Calculated properties

Zr₆C₂O [Pnnm, no. 58], (010) surface plane, thickness t = 8.5 Å by hybrid DFT (HSE06) -> calculated E_g 0.00 eV
PdPt₅Ge₂Si [Amm2, no. 38] by r2SCAN+D3(BJ) (remark: doubtful: the k-mesh, or the interpolation on it, may be too coarse) -> D(E) averaged from about 0.2 eV below to about 0.2 eV above E_F 0.240 states/eV per atom
Sn₃Ag₂SiAs₆ [P1, no. 1] by hybrid DFT (HSE06) (remark: doubtful: it includes the strain energy of another functional's geometry) -> excess enthalpy over a mechanical mixture of Cc AgSn₂As₃ and Cc AgSi₂As₃ 9.623 meV per atom
AlNiRuNb [I-4m2, no. 119] by PET-OMat-S (machine-learned potential) -> heat of formation -0.43 eV atom⁻¹